1. BaTeI(010) (space group Immm), film thickness 6.5 Å: PBEsol electron affinity 3.1 eV